{"formula": "Zr3VIn2C2", "sg": "P3m1", "xc": "HSE06", "remark": "without LO-TO splitting", "highest optical phonon frequency at Γ [cm-1]": 612}
{"formula": "GaRuIn", "sg": "#63", "xc": "PBEsol", "density of states within about 0.2 eV of the Fermi energy [states/eV per atom]": 0.383}